[DFT-PBEsol] Al4NPSb2 [R3m], at 1 GPa: volume = 21.4 Å³/atom
[DFT-r2SCAN] BaSr2Ge3O9 [P4/mmm]: volume = 11.4 Å³/atom